Calculated properties

Task: estimate the r²SCAN result for rhombohedral Ga2CaAs2 (#166).
Answer: root-mean-square displacement of Ca along one axis at 0 K 0.054 Å, root-mean-square displacement of Ga along one axis at 0 K 0.044 Å and root-mean-square displacement of As along one axis at 0 K 0.041 Å